{"formula": "Co2 Nb1 Rh1", "sg": "P4/mmm", "case": "neutral Rh vacancy, vs. pure elements, 32 atoms/cell", "xc": "PBEsol", "formation energy [eV]": 2.84}